Calculated properties

SiO₂(101) (α-cristobalite, single SiOH: 4.9 nm⁻²), Si atom (in C6H16NSi; bonded to N and 2 C, and to O of the surface) of the adsorbed product of the step O-H* + SiMe3(NEt2) → O-SiMe2(NEt2)* + CH4, adsorbate coverage of 0.61 per nm² by PBEsol ΔSCF on r²SCAN+rVV10 geometries (remark: not checked against measurements; the product may have lower forms) -> core-level Si 2p3/2 binding-energy shift (relative to Si bonded to N and 3 C in gaseous SiMe3(NEt2)) 1.08 eV